First-principles data

We ran rev-vdW-DF2 on HfFeB4 (Cmmm) and found that its density of states N(E) averaged over approximately EF ± 0.4 eV is 0.339 states/eV per atom. When Ge substituting for C (site 3 of 5) in WTi2Si2C5 (R3m) (1 in 20) is calculated with GGA-PBEsol, the density of states N(E) averaged over approximately EF ± 0.4 eV is 0.333 states/eV per atom.